r2SCAN meta-GGA run on Rb2NpF7 (C2/c, No. 15) finished: electron DOS effective mass = 14 m0, effective conduction band density of states (300 K) = 1.3e+21 cm⁻³, energy separation to the next conduction band of the same spin = 0.00 eV, separation between the spin-up and spin-down conduction band minima = 1.00 eV, hole density-of-states effective mass = 16 m0, effective density of states at the valence band edge at 300 K = 1.6e+21 cm⁻³
r2SCAN+rVV10 run on NaAcTe2 (R-3m) finished: electron DOS effective mass = 1.1 m0, effective conduction band density of states (300 K) = 3e+19 cm⁻³, CB1–CB2 separation = 1.91 eV, hole effective mass m_p* = 0.96 m0, hole density-of-states effective mass = 2.3 m0, effective density of states at the valence band edge at 300 K = 8.8e+19 cm⁻³
r2SCAN+rVV10 run on C7H8N4 (P21212, No. 18) finished: electron DOS effective mass = 1.8 m0, effective conduction band density of states (300 K) = 6e+19 cm⁻³, CB1–CB2 separation = 0.16 eV, hole effective mass m_p* = 7.5 m0, hole density-of-states effective mass = 10 m0, effective density of states at the valence band edge at 300 K = 8e+20 cm⁻³
r2SCAN meta-GGA run on RbRuAsO6 (P312) finished: electron DOS effective mass = 4.6 m0, effective conduction band density of states (300 K) = 2.5e+20 cm⁻³, CB1–CB2 separation = 0.41 eV, hole effective mass m_p* = 2.2 m0, hole density-of-states effective mass = 4.5 m0, effective density of states at the valence band edge at 300 K = 2.4e+20 cm⁻³
r2SCAN+rVV10 run on MnScInSe3 (P21/m) finished: electron DOS effective mass = 1.6 m0, effective conduction band density of states (300 K) = 5.1e+19 cm⁻³, energy separation to the next conduction band of the same spin = 0.00 eV, hole effective mass m_p* = 1.0 m0, hole density-of-states effective mass = 1.3 m0, effective density of states at the valence band edge at 300 K = 3.9e+19 cm⁻³
r2SCAN+rVV10 run on Na2RuBr6 (P21/c, No. 14) finished: electron DOS effective mass = 13 m0, effective conduction band density of states (300 K) = 1.1e+21 cm⁻³, energy separation to the next conduction band of the same spin = 0.00 eV, hole effective mass m_p* = 7.2 m0, hole density-of-states effective mass = 7.2 m0, effective density of states at the valence band edge at 300 K = 4.9e+20 cm⁻³
r2SCAN+U run on AcFePoO6 (P-31c, No. 163) finished: electron DOS effective mass = 0.80 m0, effective conduction band density of states (300 K) = 1.8e+19 cm⁻³, energy separation to the next conduction band of the same spin = 0.15 eV, hole effective mass m_p* = 6.4 m0, hole density-of-states effective mass = 9.0 m0, effective density of states at the valence band edge at 300 K = 6.8e+20 cm⁻³
r2SCAN+rVV10 run on Li2CeAcTe4 (P2/m, No. 10) finished: electron DOS effective mass = 3.8 m0, effective conduction band density of states (300 K) = 1.9e+20 cm⁻³, energy separation to the next conduction band of the same spin = 0.00 eV, hole density-of-states effective mass = 27 m0, effective density of states at the valence band edge at 300 K = 3.4e+21 cm⁻³, energy separation to the next valence band of the same spin = 0.54 eV
r2SCAN+rVV10 run on K2Cu2Cl7 (P-1, No. 2) finished: electron DOS effective mass = 4.2 m0, effective conduction band density of states (300 K) = 2.2e+20 cm⁻³, energy separation to the next conduction band of the same spin = 0.12 eV, hole effective mass m_p* = 2.7 m0, hole density-of-states effective mass = 8.1 m0, effective density of states at the valence band edge at 300 K = 5.8e+20 cm⁻³
r2SCAN meta-GGA run on Cu2In2Se3S (C2) finished: electron DOS effective mass = 0.045 m0, effective conduction band density of states (300 K) = 2.4e+17 cm⁻³, CB1–CB2 separation = 1.87 eV, hole effective mass m_p* = 0.88 m0, hole density-of-states effective mass = 1.5 m0, effective density of states at the valence band edge at 300 K = 4.7e+19 cm⁻³
r2SCAN meta-GGA run on scheelite YLF finished: electron DOS effective mass = 16 m0, effective conduction band density of states (300 K) = 1.7e+21 cm⁻³, CB1–CB2 separation = 0.00 eV, hole effective mass m_p* = 12 m0, hole density-of-states effective mass = 21 m0, effective density of states at the valence band edge at 300 K = 2.4e+21 cm⁻³
r2SCAN+rVV10 run on Ra3USe7 (Imm2) finished: electron DOS effective mass = 1.8 m0, effective conduction band density of states (300 K) = 6e+19 cm⁻³, energy separation to the next conduction band of the same spin = 0.01 eV, hole effective mass m_p* = 4.0 m0, hole density-of-states effective mass = 4.7 m0, effective density of states at the valence band edge at 300 K = 2.5e+20 cm⁻³
r2SCAN+rVV10 run on Sn2SiS4 (Cm, No. 8) finished: electron DOS effective mass = 0.80 m0, effective conduction band density of states (300 K) = 1.8e+19 cm⁻³, CB1–CB2 separation = 0.85 eV, hole effective mass m_p* = 0.57 m0, hole density-of-states effective mass = 0.64 m0, effective density of states at the valence band edge at 300 K = 1.3e+19 cm⁻³
r2SCAN+rVV10 run on Tl3BrF2 (P21/m, No. 11) finished: electron DOS effective mass = 1.9 m0, effective conduction band density of states (300 K) = 6.4e+19 cm⁻³, CB1–CB2 separation = 0.09 eV, hole effective mass m_p* = 1.5 m0, hole density-of-states effective mass = 3.2 m0, effective density of states at the valence band edge at 300 K = 1.5e+20 cm⁻³
r2SCAN+rVV10 run on K2VS3 (P-1, No. 2) finished: electron DOS effective mass = 3.5 m0, effective conduction band density of states (300 K) = 1.6e+20 cm⁻³, CB1–CB2 separation = 0.34 eV, hole effective mass m_p* = 6.4 m0, hole density-of-states effective mass = 9.1 m0, effective density of states at the valence band edge at 300 K = 6.9e+20 cm⁻³
r2SCAN meta-GGA run on strontium zinc oxysulfide (Pnma, No. 62) finished: electron DOS effective mass = 0.30 m0, effective conduction band density of states (300 K) = 4.1e+18 cm⁻³, CB1–CB2 separation = 0.83 eV, hole effective mass m_p* = 1.3 m0, hole density-of-states effective mass = 1.9 m0, effective density of states at the valence band edge at 300 K = 6.5e+19 cm⁻³